GeSi₂S₆ (C2/c) was studied in r2SCANh, where its volume per atom equals 22.8 Å³/atom.

Within RPBE, the (01-12) surface of Sc2Ti4O9 (P-3c1) (slab: large) is found to have a RPBE adsorption energy of CO of -0.863 eV.

Zn at an interstitial site (Znᵢ) in CdAsP (I2₁2₁2₁) was studied in the study of a defect (r2SCAN, against HSE06's band edges), where its formation energy of the defect with the Fermi level at mid-gap, under growth conditions that favour it equals 1.37 eV and its interstitial formation energy at mid-gap (elemental reference) equals 0.76 eV.

AgPb₁₅Zr₁₆O₄₈ (R3) was studied in DFT-r2SCAN, where its formation enthalpy equals -2.67 eV atom⁻¹.